| formula | system | theory | remark | result |
|---|---|---|---|---|
| clean Cu(111) surface | reaction Hf(NMe2)4 → Hf(NMe2)3* + NMe2* (Hf(NMe2)4 = tetrakis(dimethylamido)hafnium) at a full inhibitor layer of 1,3-diisopropylimidazol-2-ylidene (bound by IiPr → IiPr*; 1.3 per nm²), 1.48 nm² cell | r2SCAN+rVV10 | an unconfirmed saddle; the inhibitors move aside, over an unknown barrier | transition-state Bader charge of the reacting Hf atom 2.23 e; transition-state Bader charge of the reacting N atom -1.13 e |
| amorphous HfO2 with 6.7 OH/nm² | reaction [C6H6N]* + InMe3 → Me* + [C6H6N]InMe2 (InMe3 = trimethylindium) at a full inhibitor layer of aniline (bound by aniline + OH* → C6H6N* + H2O; 4.2 per nm²), 1.19 nm² cell | ωB97M-V//r2SCAN+rVV10 | not checked against measurements; one patch of a glass that a learned potential made | transition-state energy relative to the separated reactants 1.04 eV; activation barrier relative to the adsorbed state 1.76 eV; ΔE, separated reactants → adsorbed products -0.24 eV; reaction energy from the separated reactants to the separated products 0.89 eV |
| TiN (100), bare | bis(ethylcyclopentadienyl)ruthenium adsorbed on a full inhibitor layer of (dimethylamino)dimethyl(octyl)silane (bound by SiMe2(nOct)(NMe2) → SiC12H28N* + ½ H2; 1.1 per nm²), less one molecule per cell,, 1.78 nm² cell | transition-state theory on r2SCAN+rVV10 | not checked against measurements; its electronic state is in doubt; with estimated vibrations | E_a(molecular desorption, 250 °C) in the Arrhenius rate law 1.17 eV; log₁₀ of the Arrhenius prefactor for desorption of the intact molecule, in s⁻¹, at 250 °C 18.2; base-10 logarithm of the rate constant for desorption of the intact molecule in s⁻¹ at 150 °C 4.3; base-10 logarithm of the rate constant for desorption of the intact molecule in s⁻¹ at 250 °C 7.0; base-10 logarithm of the rate constant for desorption of the intact molecule in s⁻¹ at 350 °C 8.8 |
| methyl-functionalized amorphous SiO2 (model of SiOCH) with 2.8 Si-CH3/nm² and 1.4 OH/nm² | reaction OH* + Si(nBu)(OH)3 → C4H11O3Si* + H2O (Si(nBu)(OH)3 = butyltrihydroxysilane), 1.45 nm² cell, gas at 10 Pa | transition-state theory on optB88-vdW//r2SCAN+rVV10 | r2SCAN+rVV10 missed its lab check on sticking probabilities; one patch of a glass that a learned potential made; the slab may have a lower form | log10 of the net turnover frequency in s⁻¹ at 150 °C, neglecting competing reactions -6.4; log10 of the net turnover frequency in s⁻¹ at 250 °C, neglecting competing reactions -5.8; log10 of the net turnover frequency in s⁻¹ at 350 °C, neglecting competing reactions -5.5; log10 of the net turnover frequency in s⁻¹ at 450 °C, neglecting competing reactions -5.2 |
| clean Ru(0001) surface | reaction [C8H17O3P]H* + Hf(NMe2)4 → [C8H17O3P]Hf(NMe2)3* + HNMe2 (Hf(NMe2)4 = tetrakis(dimethylamido)hafnium) at a full inhibitor layer of octylphosphonic acid (bound by OctPO3H2 → PC8H18O3* + ½ H2; 5.7 per nm²), less one molecule per cell,, 1.57 nm² cell | rev-vdW-DF2//r2SCAN+rVV10 | not checked against measurements; a lower path may exist; from a constrained structure, not a true saddle; the reference layer relaxed to a lower form | transition-state energy relative to the separated reactants 5.62 eV; activation barrier relative to the adsorbed state 6.24 eV |
| clean W(110) surface | reaction Hf(NMe2)4 → Hf(NMe2)3* + NMe2* (Hf(NMe2)4 = tetrakis(dimethylamido)hafnium) at a full inhibitor layer of butylsilane (bound by SiH3(nBu) → SiC4H11* + ½ H2; 4.7 per nm²), 1.48 nm² cell, gas at 10 Pa | transition-state theory on r2SCAN+rVV10 | not checked against measurements; from a constrained structure, not a true saddle; with estimated vibrations | log10 of the surface reaction rate constant relative to the adsorbed state, k in s⁻¹, T = 250 °C -46.0 |